Simulation summary

Calculations on orthorhombic MnAg2Cl4 in Cmmm with HSE06+D3 yield a largest local moment of 4.51 μB, a magnetic polarization J of 0.00 T and a min(E_non-FM) − EFM of -1 meV per magnetic atom.

With DFT (r2SCAN), we obtain for monoclinic NiMg2GeO5 in Cm a largest local moment of 1.61 μB, a magnetic polarization J of 0.00 T and a min(E_non-FM) − EFM of -39 meV per magnetic atom.

Calculations on tetragonal Au4Ti in I4/m with DFT (r2SCAN) yield a largest local moment of 0.10 μB and a spin polarization ratio at the Fermi energy (absolute value) of 45 %.

With DFT (r2SCAN), we obtain for Ti9In3H2 in R3m (remark: the magnetic order is undecided) a largest local moment of 0.11 μB, a magnetic polarization J of 0.06 T, a spin polarization ratio at the Fermi energy (absolute value) of 28 % and a min(E_non-FM) − EFM of 3.4 meV per magnetic atom.

With DFT (r2SCAN), we obtain for orthorhombic CoMo2B4 in Immm a largest local moment of 1.76 μB, a magnetic polarization J of 0.00 T, a spin polarization ratio at the Fermi energy (absolute value) of 0.0 % and a min(E_non-FM) − EFM of -159 meV per magnetic atom.

With r2SCAN+rVV10, we obtain for tetragonal ZnEuCl4 in I4_1/a (remark: the magnetic order is undecided) a largest local moment of 6.88 μB, a magnetic polarization J of 0.56 T and a min(E_non-FM) − EFM of 0.0 meV per magnetic atom.

With r2SCAN+U, we obtain for orthorhombic NiMgF4 in Cmmm a largest local moment of 1.76 μB, a magnetic polarization J of 0.00 T and a min(E_non-FM) − EFM of -1 meV per magnetic atom.

With DFT (r2SCAN), we obtain for orthorhombic barium pernitride in Immm a largest local moment of 0.30 μB, a magnetic polarization J of 0.00 T and a min(E_non-FM) − EFM of -23 meV per magnetic atom.